Simulation summary

At the r2SCAN+SOC level, orthorhombic W₂Ru₂CN [Imm2, No. 44] (remark: doubtful: it includes the strain energy of another functional's geometry) shows a formation energy per atom of 0.17 eV per atom. At the DFT-PBEsol level, rhombohedral BiAlO₃ [R3c, No. 161] (remark: without LO-TO splitting) shows a highest-frequency Γ mode without LO–TO splitting of 720 cm-1. At the DFT-PBEsol level, cubic TaOs₂In [Fm3̄m, No. 225] (remark: without LO-TO splitting) shows a highest-frequency Γ mode without LO–TO splitting of 198 cm-1. According to DFT-HSE06, monoclinic ZnGePAs [Cc, No. 9] has a V/N of 21.4 Å3/atom. According to DFT (LDA), trigonal Y₃As₂Bi [P3̄m1, No. 164] has a density of states within about 0.2 eV of the Fermi energy of 0.206 states/eV per atom. At the DFT-r2SCAN level, InGa4P3Sb2 [R3m] (+1.5% biaxial strain in the (0001) plane) shows a relative change in the (0001) interplanar spacing of -0.674 %. At the MS-PBEl level, YScCS [R3m] shows a formation energy per atom of -1.36 eV per atom. At the MACE-MPA-0 (machine-learned potential) level, orthorhombic Co₂RuSi₂ [Fmmm, No. 69] shows a max. Γ phonon freq. (computed cell) of 523.0 cm-1. At the WC level, Ru2IrAg [Pmmm] shows a density of states within about 0.2 eV of the Fermi energy of 1.139 states/eV per atom and a Fermi velocity averaged over the Fermi surface of 3.422 10⁵ m/s. According to PET-OMat-S (machine-learned potential), orthorhombic NbMo₂C₂N [Amm2, No. 38] has a minimum optical phonon frequency ω_min at the Γ point (imaginary modes negative) of 239.0 cm-1. At the rVV10 level, triclinic N [P1̄, No. 2] (under an applied pressure of 2 GPa) (remark: doubtful: the cell isn't fully relaxed) shows a V/N of 15.5 Å3/atom. According to DFT-PBEsol, rhombohedral Ba₂SrAs₂O₈ [R3̄m, No. 166] has a minimum optical phonon frequency ω_min at the Γ point (imaginary modes negative) of -43.51 cm-1, a mean electronic dielectric constant ε∞ of 3.558, a directionally averaged long-wavelength refractive index of 1.886 and a birefringence n∥ − n⊥ relative to the optic axis of 0.032. At the AM05 level, Ca8Zn3Ag [P422] shows a formation energy per atom of -0.10 eV per atom. According to vdW-DF-cx, monoclinic SrN₃I [P2₁/m, No. 11] (remark: doubtful) has a me* of 1.68 m_0. At the DFT-r2SCAN level, LiYF4 [P4/mmm] shows a directional harmonic mean hole mass ⟨1/mh*⟩⁻¹ of 2.388 m_0. At the DFT-r2SCAN level, Pt2Al3 [R-3m] shows a V/N of 15.1 Å3/atom. According to rev-vdW-DF2, hexagonal LaRh₃Al₂ [P6/mmm, No. 191] has a formation energy per atom of -0.88 eV per atom. At the PET-MAD-S 1.6 (machine-learned potential) level, hexagonal NbIrZn [P6̄m2, No. 187] shows a formation energy per atom of -0.45 eV per atom. According to WC, tetragonal YCuOS [P4/nmm, No. 129] (under an applied pressure of 5 GPa) has a V/N of 14.0 Å3/atom. At the PET-OMat-S (machine-learned potential) level, tetragonal Ba₂VO₄ [I4/mmm, No. 139] (remark: without LO-TO splitting) shows a highest-frequency Γ mode without LO–TO splitting of 549 cm-1. At the DFT-r2SCAN level, cubic MnGa [P2₁3, No. 198] shows a V/N of 14.5 Å3/atom. According to DFT-PBEsol, ZrTi2Pt3Si3 [P3m1] (-1% biaxial strain in the (0001) plane) has a minimum optical phonon frequency ω_min at the Γ point (imaginary modes negative) of 75.89 cm-1, a mean electronic dielectric constant ε∞ of 17.51 and a directionally averaged long-wavelength refractive index of 4.184. At the DFT-r2SCAN level, hexagonal Zr₃CuAl₃Sn₂ [P6̄2m, No. 189] (cell parameters taken from Zr₃CuAl₃Ge₂) shows a calculated VBM–CBM gap of 0.00 eV. According to DFT-PBEsol, cubic Mg₃NBi [Pm3̄m, No. 221] (under an applied pressure of 15 GPa) (remark: without LO-TO splitting) has a highest-frequency Γ mode without LO–TO splitting of 562 cm-1. At the optB88-vdW level, monoclinic CdSbI [P2₁/m, No. 11] (remark: doubtful: the cell is unstable against strain in DFT) shows a bulk modulus B0 of 18 GPa. According to DFT-PBEsol, tetragonal HfZr₃Hg₂ [P4mm, No. 99] has a bulk modulus B0 of 110 GPa. At the DFT-r2SCAN level, In2GaAsSb2 [Imm2] shows a formation energy per atom of -0.26 eV per atom. At the r2SCAN+D3(BJ) level, monoclinic BaZrSi₂O₇ [C2, No. 5] shows a formation energy per atom of -3.30 eV per atom. According to DFT-PBEsol, monoclinic PbSn₂ZnSe₃S [Cm, No. 8] has a formation energy per atom of -0.47 eV per atom. At the DFT-r2SCAN level, cubic Au [Fm3̄m, No. 225] ([001] axis strained uniaxially by -3%) (remark: doubtful: the k-mesh, or the interpolation on it, may be too coarse) shows an E(ε) − E(0) of -0.448 meV atom⁻¹ and an applied uniaxial stress (σ > 0 for tension) of -0.385 GPa. According to PET-MAD-S 1.6 (machine-learned potential), In2Sc3N5 [C2/m] has a V/N of 11.8 Å3/atom. According to DFT-PBEsol, Al2GeO [I-42d] has a minimum optical phonon frequency ω_min at the Γ point (imaginary modes negative) of 62.51 cm-1.